DFT results

- CdMg2N2 (I4/mmm, tetragonal), gap: HSE06, wavelength: 213, period: 100, width: 30, height: 150: Meep, on r2SCAN with the gap of HSE06 WGP extinction ratio at 213 nm 39.9 dB, wire-grid polarizer transmittance at 213 nm 34 %